First-principles data

hexagonal CaPdPb in No. 189
functional: r2SCAN
interband contribution to ε_2 at 3 eV: 8.6
interband contribution to ε_2 at 5 eV: 5.6

tetragonal Sr2Pt3InSn4 in No. 115
functional: r2SCAN
interband contribution to ε_2 at 0.5 eV: 66
interband contribution to ε_2 at 0.75 eV: 32
interband contribution to ε_2 at 1 eV: 22
interband contribution to ε_2 at 1.25 eV: 19
interband contribution to ε_2 at 1.5 eV: 16
interband contribution to ε_2 at 2 eV: 16

Ta4MoC4 in I4/m
functional: r2SCAN
interband contribution to ε_2 at 0.5 eV: 62
interband contribution to ε_2 at 0.75 eV: 54
interband contribution to ε_2 at 1 eV: 37
interband contribution to ε_2 at 1.25 eV: 27
interband contribution to ε_2 at 1.5 eV: 28
interband contribution to ε_2 at 2 eV: 23

trigonal CaMgPd2Ge2 in No. 164
functional: r2SCAN
interband contribution to ε_2 at 0.5 eV: 13
interband contribution to ε_2 at 0.75 eV: 43
interband contribution to ε_2 at 1 eV: 22
interband contribution to ε_2 at 1.25 eV: 16
interband contribution to ε_2 at 1.5 eV: 13
interband contribution to ε_2 at 2 eV: 11

monoclinic LaNiCu in No. 12
functional: r2SCAN
interband contribution to ε_2 at 3 eV: 15
interband contribution to ε_2 at 5 eV: 6.8

Ba2IrAgZn6 in Fm-3m
functional: r2SCAN
interband contribution to ε_2 at 0.5 eV: 20
interband contribution to ε_2 at 0.75 eV: 32
interband contribution to ε_2 at 1 eV: 14
interband contribution to ε_2 at 1.25 eV: 6.5
interband contribution to ε_2 at 1.5 eV: 8.9
interband contribution to ε_2 at 2 eV: 15

hexagonal TaNiZn in No. 189
functional: r2SCAN
interband contribution to ε_2 at 3 eV: 22
interband contribution to ε_2 at 5 eV: 9.5

hexagonal SrCu2Ag3 in No. 191
functional: r2SCAN
interband contribution to ε_2 at 0.5 eV: 42
interband contribution to ε_2 at 0.75 eV: 20
interband contribution to ε_2 at 1 eV: 17
interband contribution to ε_2 at 1.25 eV: 17
interband contribution to ε_2 at 1.5 eV: 16
interband contribution to ε_2 at 2 eV: 5.4

La3Ag5Zn6 in Immm
functional: r2SCAN
interband contribution to ε_2 at 3 eV: 7.0
interband contribution to ε_2 at 5 eV: 6.6

hexagonal CaNiAs in No. 194
functional: r2SCAN
interband contribution to ε_2 at 3 eV: 5.4
interband contribution to ε_2 at 5 eV: 6.1

orthorhombic Ca2LaRhPt2Pb3 in No. 38
functional: r2SCAN
interband contribution to ε_2 at 3 eV: 14
interband contribution to ε_2 at 5 eV: 8.1

orthorhombic MgAu6Zn5 in No. 65
functional: r2SCAN
interband contribution to ε_2 at 0.5 eV: 73
interband contribution to ε_2 at 0.75 eV: 24
interband contribution to ε_2 at 1 eV: 22
interband contribution to ε_2 at 1.25 eV: 14
interband contribution to ε_2 at 1.5 eV: 9.9
interband contribution to ε_2 at 2 eV: 16